r2SCAN meta-GGA run on Ta-Ga-Pt compound Ta6GaPt (Pm-3) finished: average DOS within approximately ±0.4 eV of the Fermi level = 1.020 states/eV per atom
DFT (PBEsol) run on WIr5 (Cmmm) finished: average DOS within approximately ±0.4 eV of the Fermi level = 0.659 states/eV per atom
TASK run on Nd-In-Tl compound Nd2InTl (P4/mmm) finished: average DOS within approximately ±0.4 eV of the Fermi level = 2.496 states/eV per atom, spin polarization around the Fermi energy = 79.24 %, largest atomic spin magnetic moment = 3.424 μB
HSEsol run on HfTiPd6 (P4/mmm), 2 + 2 superlattice finished: average DOS within approximately ±0.4 eV of the Fermi level = 0.423 states/eV per atom
DFT (PBEsol) run on Ir-Cd compound IrCd4 (Ccce) finished: average DOS within approximately ±0.4 eV of the Fermi level = 0.446 states/eV per atom
DFT (PBEsol) run on scandium iridium germanide ScIr2Ge (I4/mmm) finished: average DOS within approximately ±0.4 eV of the Fermi level = 0.258 states/eV per atom, Hill-averaged shear modulus GH = 78.71 GPa, VRH Young's modulus = 210.6 GPa, stiffness matrix element C11 = 280.5 GPa, stiffness matrix element C12 = 219.1 GPa, stiffness matrix element C13 = 158.2 GPa
MVS run on Ta-Nb-Mo compound Ta2NbMo3 (R-3m) finished: average DOS within approximately ±0.4 eV of the Fermi level = 0.659 states/eV per atom
DFT-LDA run on HfSnS4 (C2/m) finished: average DOS within approximately ±0.4 eV of the Fermi level = 0.175 states/eV per atom